DFT results

C5H4N2Se2 in P21/m, +1% biaxial strain in the (010) plane / PET-MAD-S 1.6+D3(BJ) (machine-learned potential) / volume 12.1 Å³/atom
Lu4FeMg3 in P4/mmm, No. 123 / PET-OMat-S (machine-learned potential) / elastic constant C44 37.21 GPa / Poisson's ratio (Hill average) 0.262 / longitudinal speed of sound in a polycrystal 3.409 km/s / transverse speed of sound in a polycrystal 1.936 km/s / elastic Debye temperature 222.3 K
TiPt3Li2 in Cmmm / DFT-PBEsol / volume 13.6 Å³/atom
MgAl10O16 in R3m, No. 160, -0.8% uniaxial strain parallel to [1-100] / GW (G0W0 from r²SCAN) / calculated smallest direct gap 7.751 eV
Sc2Pt2Ge3 in Cmcm, No. 63 / PET-OMat-S (machine-learned potential) / volume 18.1 Å³/atom
Nb2Ti3Mo4 in P-3m1, No. 164 / DFT-r2SCAN / volume 16.3 Å³/atom
AgPtCuAl5 in P4mm, No. 99 / SevenNet-l3i5 (machine-learned potential) / volume 15.3 Å³/atom
CaH2 in Fm-3m, No. 225 / DFT-r2SCAN / energy of formation -0.64 eV/atom; vs observed: CaH2 (Pnma): formation enthalpy = -186.2 kJ/mol, or -0.6433 eV/atom (298 K)
Sr2HfNbS6 in P4/mmm / DFT-r2SCAN / density 4.532 g/cm³ / mean distance to the nearest neighbour 2.641 Å / lattice constant a 4.890 Å / lattice constant c 9.792 Å / mean distance from the S site to its 2 nearest neighbours 2.446 Å
Bi2TeO6 in Aea2, No. 41 / DFT-PBEsol / hole mass (harmonic mean over directions) 2.739 m_e
Cd2Zn4S5Te in P3, No. 143, (0001)-plane biaxial strain: -1.5% / GW (G0W0 from HSE06) / calculated smallest direct gap 3.075 eV
CsLuCdTe3 in Cmcm, No. 63 / DFT-PBEsol / calculated band gap 1.34 eV